Computed values

full-Heusler Fe$_{2}$NbAl in No. 225
functional: DFT-r2SCAN
theoretical direct-gap volume deformation potential a$_{V}$: 2.59 eV
hydrostatic bulk modulus: 227 GPa

barium indium oxide (Ba$_{3}$InO) in No. 221
functional: r2SCAN+rVV10
Ba-5d N(E$_{F}$) per eV per Ba atom: 0.57
In-5s N(E$_{F}$) per eV per In atom: 0.020
In-5p N(E$_{F}$) per eV per In atom: 1.52
O-2p N(E$_{F}$) per eV per O atom: 0.007